{"formula": "ZnNi2Zr2Ge", "sg": "No. 38", "case": "-2% uniaxial strain along [010]", "xc": "MACE-MPA-0 (machine-learned potential)", "elastic strain energy [meV per atom]": 3.565, "stress along the uniaxial loading direction (positive for tension) [GPa]": -3.767}
{"formula": "ordered Ta0.75Nb0.25N", "sg": "No. 5", "case": "+1.12% shear strain between [010] and [100]", "xc": "SevenNet-0 (machine-learned potential)", "elastic strain energy [meV per atom]": 0.585, "shearing stress (τ) [GPa]": 1.508}
{"formula": "delta-MoN", "sg": "P63mc", "case": "+3% uniaxial strain along [0001]", "xc": "MACE-MPA-0 (machine-learned potential)", "remark": "doubtful", "elastic strain energy [meV per atom]": 18.57, "stress along the uniaxial loading direction (positive for tension) [GPa]": 20.27}
{"formula": "GaCu2ScO4", "sg": "No. 149", "case": "-1.5% biaxial strain in the (0001) plane", "xc": "PET-OMAD-S (machine-learned potential)", "elastic strain energy [meV per atom]": 3.897, "average in-plane stress (tensile positive) [GPa]": -3.665}
{"formula": "Al4Ni2TaTi", "sg": "No. 25", "case": "+1.5% shear strain between [001] and [010]", "xc": "SevenNet-0 (machine-learned potential)", "remark": "doubtful: it relaxed to a cell whose proportions differ from the given one's by over 8%", "elastic strain energy [meV per atom]": 0.227, "shearing stress (τ) [GPa]": 0.338}
{"formula": "ZnCdGeSiO6", "sg": "R3", "case": "+1% uniaxial strain along [0001]", "xc": "PET-OMat-S (machine-learned potential)", "elastic strain energy [meV per atom]": 0.288, "stress along the uniaxial loading direction (positive for tension) [GPa]": 0.722}
{"formula": "Nb6AsP5", "sg": "No. 5", "case": "+1% uniaxial strain along [100]", "xc": "CHGNet 0.3.0 (machine-learned potential)", "elastic strain energy [meV per atom]": 0.550, "stress along the uniaxial loading direction (positive for tension) [GPa]": 1.030}
{"formula": "zinc-blende GaAs", "sg": "F-43m", "case": "+2.25% shear strain between [110] and [001]", "xc": "DFT-PBEsol", "elastic strain energy [meV per atom]": 1.921, "shearing stress (τ) [GPa]": 1.196}